DFT results

When an isolated sheet of GeBiSbTe4 [P2_1/m] (number of layers: 2) is calculated with HSE06@PBE, the conduction band minimum below the vacuum level is 4.01 eV.